crystal  space group  method  NN U–Br separation [Å]  NN Tl–Br separation [Å]
monoclinic Br$_4$TlU  C2/c  r2SCAN+U  3.03  3.38